[PBEsol] IrNi3Ge2Si2 in Pm: a-axis length = 5.267 Å, cell length b = 3.412 Å, cell length c = 5.845 Å, calculated density = 9.008 g/cm³, mean NN distance = 2.330 Å, β angle of the conventional unit cell = 90.37 deg
[GLLB-SC] 6H-SiC in P63mc, +2% equibiaxial strain in (10-10): effective mass of electrons = 0.50 mₑ; vs lab value: unstrained SiC (6H, P63mc): electron mass 0.69 m_e
[LDA] Bi2Te2Se, two-dimensional structure, ε_biax = -0.75% in plane: hole conductivity effective mass (directional harmonic mean) = 0.287 mₑ, energy relative to the unstrained structure = 1.120 meV/atom, mean in-plane 2D stress (positive = tensile) = -0.622 N/m
[mBJ] lithium tantalum niobium oxide (Li2TaNbO6) in R-3, +1% equibiaxial strain in (0001): effective mass of electrons = 0.79 mₑ
[PET-OMat-S (machine-learned potential)] lanthanum iron copper oxide (La4FeCuO8) in Cmmm, -0.8% equibiaxial strain in (010): volume per atom = 15 Å^3/atom
[EAM (force field)] CsCl-type MgAu, +3% equibiaxial strain in (111): energy relative to the unstrained structure = 20.55 meV/atom, avg. in-plane stress (+ = tension) = 5.407 GPa
[PBE+U] MnReO3F2 in Cmcm: largest atomic spin magnetic moment = 4.630 μB
[LDA] WSnTe4 in P-6m2: calculated band gap Eg = 0.0 eV
[PET-OMat-S (machine-learned potential)] Zr2HfCN2 in I4/mmm: volume per atom = 12 Å^3/atom
[PBE] La2NP in R-3m, -4.5% biaxial strain in the (0001) plane: a-axis length = 3.807 Å, cell length c = 20.64 Å, calculated density = 6.206 g/cm³, mean NN distance = 2.732 Å, minimum first-shell distance around P = 2.925 Å, distance from P to its farthest first-shell neighbor = 2.925 Å
[r2SCAN+D3(BJ)] Li-In-Au-Sn compound LiInAuSn in F-43m: electronic density of states near the Fermi level (within about 0.2 eV) = 0.420 states/eV per atom, mean magnitude of the group velocity on the Fermi surface = 9.250 10⁵ m/s
[PBEsol] InGa2Al3N6 in Cm: calculated density = 5.036 g/cm³, mean NN distance = 1.916 Å, a-axis length = 10.59 Å, cell length b = 3.189 Å, cell length c = 9.039 Å, β angle of the conventional unit cell = 115.1 deg